[r²SCAN ΔSCF on r²SCAN+rVV10 geometries] α-cristobalite SiO2 (101) with silanol number αOH = 4.9 nm⁻² (single silanols), Sb atom (in C2H6OSSb; bonded to O and S, and to O of the surface) of the adsorbed product of the step O-Sb(OEt)2* + H2S → O-Sb(OEt)(SH)* + EtOH (earlier: Sb(OEt)3 binds at O-H and loses OEt as EtOH), surface coverage 0.61 nm⁻² (remark: not checked against measurements; the product may have lower forms; less sure, as electrons probably drifted into a level that the hole pulls down): core-level Sb 3d5/2 binding-energy shift (relative to Sb bonded to 3 O in gaseous Sb(OEt)3) = 0.32 eV, final-state (screening) part of the Sb 3d5/2 shift (relative to Sb bonded to 3 O in gaseous Sb(OEt)3) = -0.72 eV